Task: estimate the DFT-PBE result for TaZrN2(11-20) surface (No. 187) (9.2 Å film).
Answer: density of states within about 0.2 eV of the Fermi level 0.523 states/eV per atom

Task: estimate the DFT-PBE result for a neutral B vacancy (site 3 of 4) in CoNi2B3 (Amm2) (36-atom cell, from the pure elements).
Answer: defect formation energy 0.28 eV